Simulation summary

Within N12, AgPt₇ in Fm3̄m, no. 225 is found to have a K0 of 241 GPa.